Calculations on the (100) surface of SiGeC2 (P-4m2) (7.9 Å film, hydrogen-capped) with HSE06@PBE yield an ionization energy of 5.30 eV.
With DFT-PBE, we obtain for the (110) surface of InPb4Te5 (I4/mmm) (6.4 Å film) a work function of 4.28 eV.
With DFT-PBE, we obtain for the (1 1 0) facet of PbSn4Se5 (lead tin selenide) (I4/mmm) (6.0 Å thick) (remark: doubtful: it includes the strain energy of another functional's geometry) a surface energy of 0.08 J/m2.
With WC, we obtain for a (11-20) film of InAlP2 (indium aluminum phosphide) (≈8-Å-thick layer, film plane {110} in the underlying cubic frame) an ionization energy of 5.58 eV.